Computed values

rev-vdW-DF2 run on the reaction SiH3Cl* → SiH3* + Cl* on Si-terminated tetragonal MoSi2(112) precovered with 4.0 N(CH3)2 per nm², 1.24 nm² cell (remark: this method missed its lab check on clean surfaces' barriers; an adsorbed state may be short-lived; the barrier may be too low, as DFT didn't follow the whole path) finished: ETS − E(separately adsorbed products) = 2.03 eV
optB88-vdW//rev-vdW-DF2 run on elementary step Si2H6_ad → 2 SiH3_ad on Mo(321) with a Br precoverage of 6.3 × 10¹⁴ atoms/cm², 1.11 nm² surface supercell (remark: the same calculation in rev-vdW-DF2 missed its lab check on clean surfaces' barriers; the layer rearranges into a higher form than its reference, and a lower one may exist; the barrier may be far too high, as the path may not begin at the reactant's lowest pose; only an estimate, as no saddle converged) finished: ETS − E(separately adsorbed products) = 2.73 eV
rev-vdW-DF2 run on the reaction SiHCl3* → SiHCl2* + Cl* on Ni-terminated δ-Ni2Si(100) (axes b < a < c) precovered with 5.7 CO per nm², 1.05 nm² cell (remark: this method missed its lab check on clean surfaces' barriers; the layer rearranges into a higher form than its reference, and a lower one may exist; the saddle has no imaginary mode on a rigid slab; the barrier may be too low, as DFT didn't follow the whole path) finished: ETS − E(separately adsorbed products) = 1.18 eV
rev-vdW-DF2 run on the reaction CH2CO* → CH2* + CO* on Si-terminated MnP-type RhSi(011) (axes b < a < c) precovered with 15.2 Si per nm², 1.58 nm² cell (remark: this method missed its lab check on clean surfaces' barriers; an adsorbed state may be short-lived; the surface itself rearranges) finished: ETS − E(separately adsorbed products) = 1.68 eV
RPBE//rev-vdW-DF2 run on reaction Si3H8* → SiH3SiH2* + SiH3* on Si-terminated Mo3Si(110) precovered with 3.7 PF3 per nm², 1.35 nm² surface supercell (remark: the layer rearranges into a higher form than its reference, and a lower one may exist) finished: ETS − E(separately adsorbed products) = 1.84 eV, energy of the activated complex relative to the reactant in the gas phase = 1.76 eV, transition-state destabilisation relative to the clean surface, both energies referenced to the gas (positive = less stable) = 2.31 eV
r2SCAN+rVV10//rev-vdW-DF2 run on reaction Si2H6* → 2 SiH3* on Si-terminated IrSi(011) (axes b < a < c) precovered with 4.4 PF3 per nm², 1.57 nm² surface supercell (remark: the same calculation in rev-vdW-DF2 missed its lab check on clean surfaces' barriers; an adsorbed state may be short-lived; only an estimate, as no saddle converged; further bonds break past the saddle) finished: ETS − E(separately adsorbed products) = 2.58 eV
rev-vdW-DF2 run on cleavage of SiH2Cl2* into SiHCl2* + H* on a NbSi2(10-12) slab terminated by Si and pre-covered by 7.8 CH3O per nm², 1.53 nm² surface supercell (remark: this method missed its lab check on clean surfaces' barriers; the surface itself rearranges; the saddle has no imaginary mode on a rigid slab; the layer rearranges into a higher form than its reference, and a lower one may exist) finished: ETS − E(separately adsorbed products) = 0.66 eV
optB88-vdW//rev-vdW-DF2 run on surface reaction SiH2I2* → SiH2I* + I* on CsCl-type RuSi (110), Ru/Si-terminated, carrying 7.2 Cl per nm² beforehand, 0.97 nm² surface supercell (remark: the same calculation in rev-vdW-DF2 missed its lab check on clean surfaces' barriers; the layer rearranges into a higher form than its reference, and a lower one may exist; the surface itself rearranges; only an estimate, as no saddle converged) finished: ETS − E(separately adsorbed products) = 0.85 eV
optB88-vdW//rev-vdW-DF2 run on the reaction CH3OH* → CH2OH* + H* on Rh(111) precovered with 11.9 F per nm², 1.01 nm² cell (remark: the same calculation in rev-vdW-DF2 missed its lab check on clean surfaces' barriers; includes a transfer of charge that depends on the cell, and is probably overstated; the barrier may be too high, as the path starts above the reactants' lowest state; only an estimate, as no saddle converged) finished: ETS − E(separately adsorbed products) = 1.23 eV
r2SCAN+rVV10//rev-vdW-DF2 run on the reaction SiH3Cl* → SiH3* + Cl* on Si-terminated PtSi(011) (axes b < a < c) precovered with 5.1 F per nm², 1.58 nm² cell (remark: the same calculation in rev-vdW-DF2 missed its lab check on clean surfaces' barriers; the surface itself rearranges; the layer rearranges into a higher form than its reference, and a lower one may exist) finished: ETS − E(separately adsorbed products) = 1.36 eV
optB88-vdW//rev-vdW-DF2 run on WOF4(ads) → WOF3(ads) + F(ads) on WSi2(112) (tetragonal, Si termination, O precoverage 12.1 nm⁻²), 1.24 nm² surface supercell (remark: the same calculation in rev-vdW-DF2 missed its lab check on clean surfaces' barriers; the surface itself rearranges; the layer rearranges into a higher form than its reference, and a lower one may exist; the barrier may be too high, as the path starts above the reactants' lowest state; may include a further rebuilding of the surface; DFT didn't follow the whole path; an earlier saddle may be higher) finished: ETS − E(separately adsorbed products) = 1.74 eV
RPBE//rev-vdW-DF2 run on surface reaction CH3CH2I_ads → CH2CH2I_ads + H_ads on Ru(0001) with 4.9 × 10¹⁴ cm⁻² of preadsorbed I, 1.02 nm² surface supercell (remark: an adsorbed state may be short-lived) finished: ETS − E(separately adsorbed products) = 0.52 eV
r2SCAN+rVV10//rev-vdW-DF2 run on formation of SiH2I* and I* from SiH2I2* on the Ni/Si-terminated NiSi(111) slab with Cl preadsorbed at an areal density of 6.9 nm⁻², 1.16 nm² surface supercell (remark: the same calculation in rev-vdW-DF2 missed its lab check on clean surfaces' barriers; the barrier may be too low, as DFT didn't follow the whole path) finished: ETS − E(separately adsorbed products) = 1.83 eV, energy of the activated complex relative to the reactant in the gas phase = 0.82 eV
rev-vdW-DF2 run on dissociation of CH2* into CH* and H* on the Si-terminated TaSi2(10-12) surface precovered with 15.7 Si atoms/nm², 1.53 nm² surface supercell (remark: this method missed its lab check on clean surfaces' barriers; the surface itself rearranges; the layer rearranges into a higher form than its reference, and a lower one may exist; an adsorbed state may be short-lived; the layer has a lower arrangement that the search missed; the barrier may be too high, as the path starts above the reactants' lowest state; the layer is metastable; only an estimate, as no saddle converged) finished: ETS − E(separately adsorbed products) = 1.48 eV
optB88-vdW//rev-vdW-DF2 run on Si2H6* + Cl* → SiH3SiH2* + HCl* step on the (100) surface of CoSi, Co/Si-terminated and precovered with 8.5 Cl per nm², 1.17 nm² surface supercell (remark: the same calculation in rev-vdW-DF2 missed its lab check on clean surfaces' barriers; the surface itself rearranges; the layer rearranges into a higher form than its reference, and a lower one may exist) finished: ETS − E(separately adsorbed products) = 1.19 eV
r2SCAN+rVV10//rev-vdW-DF2 run on Si3H8* → SiH3SiH2* + SiH3* on silicon-terminated C54-TiSi2(111) with 3.7 preadsorbed N(CH3)2/nm², 1.36 nm² surface supercell (remark: the same calculation in rev-vdW-DF2 missed its lab check on clean surfaces' barriers; the layer rearranges into a higher form than its reference, and a lower one may exist; a lower path, on which other bonds change too, may exist) finished: ETS − E(separately adsorbed products) = 1.48 eV